First-principles data

Cu_i–N_O in α-quartz SiO2 (P3221) (charge -1, spin 1/2, about C1 symmetry, nucleus: O with 2 Si at 1.61 to 1.62 Å, 3.11 Å from the atom with the most spin) was studied in r2SCAN on HSE06 geometries (remark: this charge is never the stable one), where its CQ(¹⁷O) equals -5.43 MHz and its spin density integrated over the atom's Voronoi cell equals 0.011 electrons.
Within PBEsol ΔSCF on r2SCAN+rVV10 geometries, a Cl atom (in Cl5Si2; bonded to Si; one of 4 alike) of reacted Si2Cl6 (split into Cl5Si2 (on O and Zn) and Cl (on Ga)) on pristine surface of amorphous InGaZnO4 (at a coverage of 0.86/nm²) (remark: its lab check passed, but had no case like this; one small patch, and a learned potential made the glass; other products may be lower) is found to have a Cl 2p3/2 BE (vs. E_vac of the adsorbate-free surface, one-point calibration to experiment) of 205.55 eV.